Formula	Space group	Case	Theory	Remark	Result
Ga1 Sb1	F-43m	P on Sb's site at the intrinsic stacking fault on (111), charge 0	PBEsol on r2SCAN geometries	not checked against measurements	segregation energy at the site closest to the fault plane (negative = bound) 0.022 eV; segregation energy at the lowest-energy site near the fault (negative = bound) 0.002 eV
the gas-phase dissociation Hf(O)H2 → HfH2 + O	-	-	ωB97M-V//ωB97X-D3(BJ)	not checked against measurements; spin-contaminated	bond cleavage energy at 0 K 7.79 eV
Mn at the (11-22)[1-100] symmetric tilt grain boundary in hcp Ru	-	substituting for Ru, 4.23 solute atoms per nm²	LDA + Landauer transport	the same calculation in r2SCAN missed its lab check on pure metals' clean boundaries; the functionals differ widely on the added resistance; what a magnetic solute adds depends strongly on the functional; may not be converged	solute contribution to the specific grain boundary resistance 0.088 fΩ m²; RA 0.478 fΩ m²; electron reflection coefficient R (mean) 44.5 %; Landauer conductance divided by cross-sectional area 0.9309 ×10¹⁵ S/m²
gaseous Al(NEt2)2	-	name: bis(diethylamido)aluminium	ωB97X-D3(BJ)	-	Hirshfeld charge q(Al) 0.36 e; Hirshfeld charge on each diethylamido ligand -0.19 e; Hirshfeld spin population on the Al atom 0.76; Hirshfeld spin population on each diethylamido ligand 0.11
hydroxylated (0001) surface of α-Al2O3 with a bridging OH density of 15.3 nm⁻²	-	etch step *Al + *OH + HF(g) + NH3(g) → *Al-F + H2O(g) + NH3(g) (HF turning OH into H2O, with NH3 as the proton's relay), 1.37 nm² cell	ωB97M-V//r2SCAN+rVV10	not checked against measurements; a lower path may exist; a surface atom is also pulled from its site	activation energy from the adsorbed state 1.62 eV; transition state energy with respect to the separated reactants 0.46 eV; reverse barrier from an intermediate 0.33 eV
bare C54-TiSi2(001)	-	reaction HfCl4 → HfCl3* + Cl* at a full inhibitor layer of ethanol (bound by EtOH → C2H5O* + H*; 5.1 per nm²), less one molecule per cell,, 1.57 nm² cell, gas at 10 Pa	transition-state theory on rev-vdW-DF2//r2SCAN+rVV10	not checked against measurements; from a constrained structure, not a true saddle; the inhibitors move aside, over an unknown barrier; the product can fall back, so it assumes a further step that takes 1 s; the slab has a lower form; with estimated vibrations	log10 of the net turnover frequency in s⁻¹ at 150 °C, neglecting competing reactions -3.3; log10 of the net turnover frequency in s⁻¹ at 250 °C, neglecting competing reactions -5.3; log10 of the net turnover frequency in s⁻¹ at 350 °C, neglecting competing reactions -6.6
outward O diffusion at Cu(100)	-	1.7 O atoms/nm², from its most stable site 2.15 to 4.3 Å deep to that up to 2.15 Å deep	BEEF-vdW on rescaled rev-vdW-DF2 geometries	-	overall energy barrier without zero-point correction 0.53 eV
amorphous InGaZnO4 of low density (5.53 g/cm³)	-	In atom (with a share of the trapped electrons; neighbours O at 2.17, 2.23, 2.29 and 2.30 Å; nearest metal Zn at 3.01 Å; 4.04 Å from the defect) at interstitial H (charge -1; as a hydroxyl; nearest metals Ga at 2.3 Å, Zn at 2.4 Å, Zn at 2.7 Å, Ga at 2.8 Å and In at 2.9 Å)	DFT-r2SCAN	not checked against measurements; a learned potential made the glass; metals trap two of the electrons, and in HSE06 such forms are almost never as stable as charge +1; without the cell's charged background, about 0.2 eV higher per unit of positive charge; with the core hole its sign may differ	initial-state chemical shift of the In 1s binding energy from its mean in the defect-free film 0.49 eV; In 1s BE shift (initial state only, same atom, defective minus pristine) 0.63 eV
Si vacancy with added H near the interface of SiO2 on Si(001) (model 3)	-	3.4 Å into the Si from interface 1	DFT-r2SCAN	one site in one model; includes a wider rearrangement of the stack; not checked against measurements	BE vs. interstitial H at depth 8.3 Å in Si (EF at Si CB edge, positive = bound) 2.19 eV
the gas-phase dissociative electron attachment e⁻ + InCl(PH3) → In(PH3) + Cl⁻	-	-	r2SCAN-D4//ωB97X-D3(BJ)	not checked against measurements	thermodynamic threshold energy at 0 K 0.87 eV
interstitial O in amorphous In-Ga-Zn-O with an In:Ga:Zn atomic ratio of 10:1:1	-	at a site where it rests at charge 0 as a peroxide ion, with O bonded to In at 2.12 Å, Ga at 2.15 Å, and O bonded to In at 2.17 Å, In at 2.18 Å, Fermi level at the conduction band minimum, against ½O2	HSE06 (relaxed in HSE06)	a learned potential made the glass; not checked against measurements, and a related check on crystals missed; one site in one model; a lower form of another sort isn't counted	E_form, charge state -1 0.44 eV
wurtzite AlN with Zn on 12.5% of the cation sites and compensating vacancies on 4.17% of the N sites	-	stress-free, one quasi-random Al42Zn6N46 cell, single domain	DFT-PBEsol	the same calculation in r2SCAN+rVV10 missed its lab check	piezo coefficient d33 6.7 pm/V; piezo coefficient d31 -2.8 pm/V; piezo coefficient d15 -3.7 pm/V; effective thin-film piezoelectric constant d33,f, clamped in plane, along c 4.91 pm/V
splitting of adsorbed SiH2I into adsorbed SiH2 and one iodine adatom on the silicon-terminated (10-11) plane of hexagonal MoSi2	-	-	r2SCAN+rVV10//rev-vdW-DF2	the same calculation in rev-vdW-DF2 missed its lab check; the surface itself rearranges	energy barrier for the surface reaction from the adsorbed initial state 0.18 eV
the gas-phase reaction WF5(NMe2) → WF5 + NMe2	-	-	ωB97M-V//PBE0-D3(BJ)	not checked against measurements; unsure, as CCSD(T) disagrees	bond dissociation enthalpy, ΔH_298 285.5 kJ/mol; ΔGr at 298 K and 1 bar 225 kJ/mol; ΔGr at 500 K and 1 bar 183 kJ/mol; ΔGr at 700 K and 1 bar 143 kJ/mol
the aqueous equilibrium [Ge(OH)4] + C2H5NO2 ⇌ [Ge(C2H4NO2)(OH)3] + H2O	-	ligand, in any protonation state: acetohydroxamate	r2SCAN-D4/SMD//B3LYP-D4 with no outer waters	not checked against measurements, and ωB97M-V/SMD's mean absolute error on binding constants is 8.1 log units	base-10 logarithm of the equilibrium constant at 25 °C 3.0
dissociative ionization of gas-phase SiHF2Cl by electron impact to give SiHFCl⁺ + F + 2e⁻	-	-	B2GP-PLYP-D3(BJ)//ωB97X-D3(BJ)	not checked against measurements	thermodynamic threshold energy at 0 K 14.77 eV
amorphous SiO2 with a surface OH density of 4.1 nm⁻²	-	reaction O-H* + WF6 → O-WF5* + HF (first ligand exchange), 1.45 nm² cell	RPBE//r2SCAN+rVV10	r2SCAN+rVV10 missed its lab check on barriers; one patch of a glass that a learned potential made	activation energy from the adsorbed state 0.68 eV; TS energy relative to isolated reactants 0.90 eV; E(TS) − E(adsorbed products) 0.64 eV; overall kinetic barrier (largest E_later − E_earlier over all pairs of states, counting desorption) 1.08 eV
CaMgSi2O6 in non-crystalline form	-	reaction Ca-O + H2O → Ca-OH + H-O of one molecule with one Ca-O bond, at the bond with the lowest transition state found	r2SCAN on r2SCAN+rVV10 geometries	barely checked against measurements; a learned potential made the glass; probably about 0.2 eV too low, to judge by coupled cluster on molecules; the search is unsure in glasses with a metal; the molecule may have easier ways to react	ETS − E(lowest state of the molecule beside the bond) 0.27 eV
bare Ru(0001) versus amorphous Si3N4 with 4.3 F and 4.3 NH per nm²	-	initial uptake of tricarbonyl(trimethylenemethane)ruthenium after the inhibitor (dimethylamino)trimethylsilane (100 Pa; a full layer wherever it stays), precursor at 10 Pa	transition-state theory on r2SCAN+rVV10 (no better than guessing on published processes)	this method missed its lab check on sticking probabilities; first steps on ideal surfaces, not a film's selectivity; one patch of a glass that a learned potential made; the limits are for a further step that takes 1 s or no time; the slab has a lower form; this approach missed its lab check on selectivity; uptake on Ru(0001) is rough; uptake on fluorinated Si3N4 may be too low	lower limit of log10 of the uptake rate on Ru(0001) over that on fluorinated Si3N4 (250 °C) 0.0; lower limit of log10 of the uptake rate on Ru(0001) over that on fluorinated Si3N4 (350 °C) -0.2; upper limit of log10 of the uptake rate on Ru(0001) over that on fluorinated Si3N4 (250 °C) 2.1; upper limit of log10 of the uptake rate on Ru(0001) over that on fluorinated Si3N4 (350 °C) 2.6
intermediate in the aqueous cleavage of the Ge-Ge bond of GeF3-GeH3 (a cluster model of germanium) by HF	-	3 further explicit waters, etchant at 1 mol/L, associative path; at this point: adduct	ωB97M-V/SMD//B3LYP-D4	-	Wiberg bond index (WBI) for the Ge-Ge bond to the departing group 0.90; intrinsic atomic orbital partial charge on the central germanium atom 1.48 e; partial charge on the leaving germanium from intrinsic atomic orbital analysis 0.31 e
am-Ga2O3	-	O atom (bonded to 3 Ga; 3.77 Å from the defect) at interstitial H (charge +1; as a hydroxyl; nearest metals Ga at 2.4 Å, Ga at 2.6 Å, Ga at 2.6 Å, Ga at 3.1 Å and Ga at 3.4 Å)	DFT-r2SCAN	such values missed their lab check; a learned potential made the glass; includes a lasting rearrangement of the glass	C_Q(¹⁷O) 5.90 MHz; asymmetry parameter η of the electric field gradient tensor 0.39
Hf0.5Zr0.5O2:Sn (6.25 cat%) in the monoclinic P21/c phase	-	clamped to the polar phase's (001) plane at 0% biaxial strain, in its own lowest orientation, one quasi-random Hf15Zr15Sn2O64 cell	r2SCAN+rVV10	not checked against measurements	orientationally averaged static dielectric constant, clamped cell 18.4; static permittivity normal to the film at fixed strain, with its long axis along the film's normal and its twofold axis in the film's plane 15.4; average high-frequency dielectric constant ε∞ 4.75; lowest principal static dielectric constant at constant strain 15.1; intermediate principal value of the clamped static dielectric tensor 19.6; largest eigenvalue of the static dielectric tensor at fixed strain 20.4
stepped H-covered Si(001)-(2×1) with SB steps of the nonrebonded type	-	reaction SnCl4(g) + H* → SnCl3* + HCl(g) (exchange with a surface group; the two bonds swap partners) at a surface Si atom at a step's edge, 4.73 nm² cell	transition-state theory on r2SCAN+rVV10	not checked against measurements	base-10 logarithm of the per-site rate (s⁻¹, per free site) of barrier crossing from the gas at 1 Torr and 400 °C -7.3; base-10 logarithm of the per-site rate (s⁻¹, per free site) of barrier crossing from the gas at 1 Torr and 600 °C -5.1; base-10 logarithm of the per-site rate (s⁻¹, per free site) of barrier crossing from the gas at 1 Torr and 800 °C -3.6; base-10 logarithm of the per-site rate (s⁻¹, per free site) of barrier crossing from the gas at 1 Torr and 1000 °C -2.5; log k (base 10, s⁻¹) referenced to the adsorbed state, T = 400 °C 1.6; log k (base 10, s⁻¹) referenced to the adsorbed state, T = 600 °C 4.2
am-In2O3	-	O atom (bonded to 3 In at 2.02 to 2.11 Å), defect-free, quenched sample 1	HSE06 on r2SCAN geometries	such values missed their lab check; a learned potential made the glass	C_Q(¹⁷O) 5.09 MHz
Al2 Cu1	I4/mcm	P(Cu) center	RPBE + defect scattering theory	not checked against measurements	isotropic average of the dilute-limit defect resistivity per at.% 5.03 μΩ cm per at.%
SiClF3* → SiF3* + Cl* on the Si-terminated TaSi2(10-12) surface	-	-	r2SCAN+rVV10//rev-vdW-DF2	not checked against measurements	reaction energy at infinite separation of the adsorbed species -0.89 eV
the aqueous half-reaction [Mn(NH3)2(H2O)4]³⁺ + e⁻ ⇌ [Mn(NH3)2(H2O)4]²⁺	-	-	r2SCAN-D4/SMD//B3LYP-D4 with 12 explicit outer waters	the method's mean absolute error on like measurements is 0.30 V	standard reduction potential E° versus the standard hydrogen electrode 0.84 V
O absorbed interstitially just under the Si-terminated NiSi2(111) surface	-	the most weakly bound atom of an adsorbed layer of 5.9 O atoms/nm² (3 per cell), with the others left on the surface, most stable site up to 2.58 Å deep	RPBE on rescaled rev-vdW-DF2 geometries	the same calculation in rev-vdW-DF2 missed its lab check on pure metals; the layer reconstructs the surface, and other reconstructions may be lower; a whole plane shifted sideways, so it may depend on the slab's size; reference state: metastable, as a structure with a displaced host atom lies lower	ΔE relative to on-surface O 1.01 eV
CaCdSn	P-62m	r2SCAN structure	LAK	its Fermi surface is small, so slight doping could change this greatly	mean Fermi velocity vF 3.95 ×10⁵ m/s
Ta(NH3)I(ads) → Ta(NH2)I(ads) + H(ads) on ε-TaN(10-11) (N termination)	-	-	rev-vdW-DF2	this method puts whole depositions too far uphill	reaction energy at infinite separation of the adsorbed species -1.44 eV
Ca3 N1 Tl1	Pm-3m	r2SCAN structure	DFT-PBEsol	-	Sharvin conductance per unit area through the (001) plane 0.334 ×10¹⁵ S/m²; Sharvin conductance per unit area through the (110) plane 0.422 ×10¹⁵ S/m²; Sharvin conductance per unit area through the (111) plane 0.480 ×10¹⁵ S/m²
Re	P63/mmc	Ni on Re's site	DFT-r2SCAN	-	partial charge on nickel from Bader analysis -0.18 e; atomic magnetic moment of nickel 0.0 μB; V_rel -3.7 Å³; minimum Ni-Re distance 2.70 Å